Calculated properties

HSE gives Al₇Sb₅As₂ (space group R3m, rhombohedral) a calculated Eg (direct) of 1.174 eV.

LDA gives W₂S₃Se (space group P3m1, trigonal) a calculated Eg (direct) of 1.340 eV.

HSE predicts that Cd6S3SeTe2 (space group Cm) has a calculated Eg (direct) of 1.189 eV.

LDA predicts that Ga₅P₃As₂ (space group C2, monoclinic) (under biaxial strain of -2% in the (010) plane) has a calculated Eg (direct) of 1.232 eV. In experiments on GaP0.6As0.4 (alloy, F-43m), the smallest direct gap is 2.16 eV (polycrystal, 1e+17 carriers per cm³, 300 K, electroreflectance).

GGA-PBEsol gives BaSnF6 (space group Fm-3m) (-1.6% biaxial strain in the (111) plane) a calculated Eg (direct) of 5.900 eV.

GGA-PBEsol gives HfTiNi2Si2 (space group R3m) (-0.5% biaxial strain in the (0001) plane) a calculated Eg (direct) of 1.010 eV.

rSCAN gives carbon disulfide (CS₂) (space group P4₂/mnm, tetragonal) (pressurized to 2 GPa) a calculated Eg (direct) of 2.826 eV.

HSE gives NaCl-type lanthanum nitride (pressurized to 9 GPa) (remark: doubtful: the result may have an error that comes from the set-up or the analysis) a calculated Eg (direct) of 0.469 eV.

sX-LDA predicts that MgCd₃Zn₂Se₆ (space group Cm, monoclinic) has a calculated Eg (direct) of 1.698 eV.

HSE gives Na₂LiCa₆N₃S₃ (space group C2/m, monoclinic) a calculated Eg (direct) of 2.052 eV.

HSEsol gives GePBr (space group P6₃mc, hexagonal) (pressurized to 2 GPa) a calculated Eg (direct) of 1.455 eV.

DSH gives LaLiCdAs₂ (space group P3m1, trigonal) (under biaxial strain of -0.75% in the (0001) plane) a calculated Eg (direct) of 1.631 eV.

HSE gives Mg₂LaBiO₆ (space group R3, rhombohedral) a calculated Eg (direct) of 3.486 eV.

HSE predicts that Ba₃ZrHf₂O₉ (space group P4/mmm, tetragonal) (pressurized to 3 GPa) has a calculated Eg (direct) of 5.120 eV.

MS1 predicts that BaLa₂MgS₅ (space group I4/mcm, tetragonal) has a calculated Eg (direct) of 1.923 eV.

PBE0 predicts that InAlN₂ (space group Pmc2₁, orthorhombic) has a calculated Eg (direct) of 3.204 eV. Experimentally, Al0.5In0.5N (alloy, wurtzite, P63mc) has an optical gap of 2.56 eV (film, sputtered on sapphire, degenerate n-type 10^20-10^21 cm-3, Burstein-Moss shifted).

WC gives SnGe5Se12 (space group C2) (+2% uniaxial strain along [100], other dimensions held) a calculated Eg (direct) of 1.469 eV.

LDA predicts that Hf₂ZrGeO₈ (space group P4̄2m, tetragonal) has a calculated Eg (direct) of 3.875 eV.

TASK predicts that Bi6WO12 (space group R-3) has a calculated Eg (direct) of 3.561 eV.

AM05 gives Zn7HgSe7Te (space group P3m1) (+2% uniaxial strain along [0001]) (remark: doubtful: the gap is so narrow that the bands may be crossed or inverted) a calculated Eg (direct) of 0.144 eV.

ωB97X gives Cs₅AuO₂Te (space group P4/mmm, tetragonal) (ε = +1.5% along [001], all other strain components zero) a calculated Eg (direct) of 6.232 eV and a median optical transition energy of 11.88 eV.

sX-LDA gives C4H2N2O4 (space group P21/c) (at 4.5 GPa) a calculated Eg (direct) of 3.624 eV.

HSE gives PbMgSn₃Se₂Te₃ (space group Amm2, orthorhombic) (under biaxial strain of +1% in the (001) plane) a calculated Eg (direct) of 0.671 eV.

HSE gives Cd2Pb3Sn3S8 (space group Pmm2) (+0.5% uniaxial strain along [100]) a calculated Eg (direct) of 0.196 eV.

GGA-PBEsol gives ZnAlGaSe2Te2 (space group C2) a calculated Eg (direct) of 1.313 eV.

LAK gives YGe₂TaO₈ (space group I4̄m2, tetragonal) (+1.5% uniaxial deformation along [001]) a calculated Eg (direct) of 4.342 eV.

mBEEF gives SrGe₂P₂ (space group R3̄m, rhombohedral) (-0.75% uniaxial deformation along [0001]) (remark: doubtful: the gap is so narrow that the bands may be crossed or inverted) a calculated Eg (direct) of 0.138 eV.

HSE gives In₂Al₅As₆Sb (space group R3m, rhombohedral) (-0.75% uniaxial deformation along [11̄00]) a calculated Eg (direct) of 0.331 eV.

r²SCAN predicts that titanium orthosilicate (TiSiO₄) (space group P2₁, monoclinic) has a calculated Eg (direct) of 4.150 eV.

PBEsol0 gives AuNbN₂ (space group R3̄m, rhombohedral) (remark: doubtful: differences from other cells or methods may come from unequal k-meshes, smearings or other settings) a calculated Eg (direct) of 1.105 eV.

HSE predicts that InAlSe2 (space group Cm) has a calculated Eg (direct) of 1.590 eV.

HSE predicts that CuAgAl₂Te₄ (space group P1, triclinic) ((001)-plane biaxial strain: +3%, cell clamped out of plane) has a calculated Eg (direct) of 0.730 eV, a total energy per atom referenced to zero strain of 15.71 meV atom⁻¹ and a half-trace of the in-plane stress tensor (compression negative) of 2.802 GPa.